First-principles data

* w-BeO:Mg with Mg at 50% of cation sites, unstressed single-domain crystal, disorder represented by a single Be$_{24}$Mg$_{24}$O$_{48}$ quasirandom cell: r2SCAN+rVV10 (remark: not checked against measurements) 33 component of the piezoelectric stress tensor e 2.27 C/m², 31 component of the piezoelectric stress tensor e -0.64 C/m², 15 component of the piezoelectric stress tensor e -0.22 C/m², e$_{31}$,f -2.05 C/m²
* w-Al$_{0.75}$Sc$_{0.25}$N:Y with Y at 8.33% of cation sites, (0001) film, -3% epitaxial strain, one Al$_{32}$Sc$_{12}$Y$_{4}$N$_{48}$ SQS supercell, single-domain state: r2SCAN+rVV10 (remark: not checked against measurements) 33 component of the piezoelectric stress tensor e 1.62 C/m², 31 component of the piezoelectric stress tensor e -0.80 C/m², 15 component of the piezoelectric stress tensor e -0.55 C/m², e$_{31}$,f -1.57 C/m²
* Gd-doped polar orthorhombic HfO$_{2}$ (Pca2₁) with Gd on 6.25% of cation sites and charge-compensating vacancies on 1.56% of O sites, σ = 0, Hf$_{30}$Gd$_{2}$O$_{63}$ SQS (one configuration), monodomain, direction 1 = longest axis, direction 3 = +P defined from the fluorite structure: r²SCAN (remark: not checked against measurements) 33 component of the piezoelectric stress tensor e -1.29 C/m², 31 component of the piezoelectric stress tensor e -1.68 C/m², 32 component of the piezoelectric stress tensor e -1.45 C/m², 15 component of the piezoelectric stress tensor e -0.27 C/m², 24 component of the piezoelectric stress tensor e 0.59 C/m²
* wurtzite AlN with Ca on 8.33% of the cation sites and Si on 8.33% of the cation sites, (0001) film at -2% biaxial strain, one quasi-random Al40Ca4Si4N48 cell, single domain: PBEsol (remark: not checked against measurements) 33 component of the piezoelectric stress tensor e 1.20 C/m², 31 component of the piezoelectric stress tensor e -0.65 C/m², 15 component of the piezoelectric stress tensor e -0.55 C/m², e$_{31}$,f -1.03 C/m²